An ordered monolayer of the carboxylic acid C11H5F17O2 (R-COOH → RCOO* + ½ H2, R = 1H,1H,2H,2H-perfluorodecyl) on bare Al(111) was studied in r²SCAN+rVV10 on rev-vdW-DF2 geometries (remark: not checked against measurements; a thicker slab binds a little more weakly; a small difference, which magnifies errors), where its reaction energy ΔE_r per molecule inserted into the monolayer (from 2.42 to 2.90 molecules/nm², negative if downhill) equals -2.9 eV and its reaction energy ΔE_r per molecule inserted into the monolayer (from 2.90 to 3.63 molecules/nm², negative if downhill) equals -3.0 eV.
An ordered monolayer of the amine C4H11N (R-NH2 → RNH2*, R = butyl) on bare WC(0001), ending in W was studied in rev-vdW-DF2 (remark: not checked against measurements; a small difference, which magnifies errors), where its reaction energy ΔE_r per molecule inserted into the monolayer (from 3.90 to 4.55 molecules/nm², negative if downhill) equals -1.1 eV and its reaction energy ΔE_r per molecule inserted into the monolayer (from 4.55 to 5.47 molecules/nm², negative if downhill) equals -0.7 eV.